crystal & symmetry & theory & isotropic shear modulus μ (Hill approximation) [GPa] & E_VRH [GPa] & elastic stiffness c11 [GPa] & elastic stiffness c12 [GPa] & elastic stiffness c13 [GPa] \\
\hline
In2Al3As4Sb & R3m & GGA-PBE & 30.58 & 77.35 & 100.6 & 33.92 & 28.60 \\